First-principles data

a RbF(100)/RbPrSe2(10-11) stack was studied in r2SCAN+rVV10, where its interfacial work of separation equals 0.233 J/m^2, its shortest nearest-neighbor distance across the interface equals 2.78 angstrom and its interfacial dipole energy equals -0.325 eV. a HfN(100)/NbO(100) stack was studied in r2SCAN+rVV10, where its interfacial work of separation equals 2.48 J/m^2, its shortest nearest-neighbor distance across the interface equals 2.26 angstrom and its V_CPD equals -0.906 eV. a trigonal La2O3(01-11)/Ge2As2Te5(0001) stack, fit 2 was studied in r2SCAN+rVV10, where its interfacial work of separation equals 0.416 J/m^2, its shortest nearest-neighbor distance across the interface equals 2.93 angstrom and its interfacial dipole energy equals -0.616 eV. a BaS(100)/BiGaO3(100) stack was studied in r2SCAN+rVV10, where its interfacial work of separation equals 0.808 J/m^2, its shortest nearest-neighbor distance across the interface equals 2.56 angstrom and its interfacial dipole energy equals -0.215 eV. Within HSE06 + spin-orbit coupling, the InAs0.75P0.25/In0.25Al0.75As heterojunction, pseudomorphic on InP(001) is found to have a conduction band discontinuity ΔE_c (positive if higher in In0.25Al0.75As) of 0.864 eV, a valence band discontinuity ΔE_v (positive if higher in InAs0.75P0.25) of 0.318 eV, a calculated energy gap of InAs0.75P0.25 of 0.570 eV and a calculated energy gap of In0.25Al0.75As of 1.75 eV. Within r2SCAN+rVV10, P63mc CdS(10-10) on Pnnm InS(010) is found to have an interfacial work of separation of 0.663 J/m^2, a shortest nearest-neighbor distance across the interface of 2.55 angstrom and an interfacial dipole energy of -0.556 eV. ZnGa2GeP4 (I-42m) was studied in G0W0 with spin-orbit coupling, where its calculated band gap equals 1.9 eV. Within r2SCAN+rVV10, Fm-3m Co(100) on R-3m B6O(01-12) is found to have a shortest nearest-neighbor distance across the interface of 1.98 angstrom and an interfacial dipole energy of -0.270 eV. Within r2SCAN+rVV10, a cubic HfO2(111)/Zn2SnO4(101) [spinel (111)] stack is found to have an interfacial work of separation of 0.897 J/m^2, a shortest nearest-neighbor distance across the interface of 1.86 angstrom and an interfacial dipole energy of -0.721 eV. an Os(0001)/Ta-terminated TaN(0001) (tungsten carbide structure) stack was studied in r2SCAN+rVV10, where its interfacial work of separation equals 6.60 J/m^2, its work of adhesion (capped at twice the metal surface energy) equals 6.60 J/m^2, its θ_c equals 35.8 degrees and its separation between the metal and substrate slabs equals 2.30 angstrom. a Ti(0001)/ThO2(110) (fluorite structure) stack was studied in r2SCAN+rVV10 with HSE06 band edges, where its n-SBH equals 1.33 eV. a NaBr(110)/LaYO3(100) heterostructure was studied in r2SCAN+rVV10 with HSE06 band edges, where its valence band discontinuity ΔE_v (positive if higher in NaBr) equals -0.810 eV and its conduction band discontinuity ΔE_c (positive if higher in NaBr) equals -1.83 eV.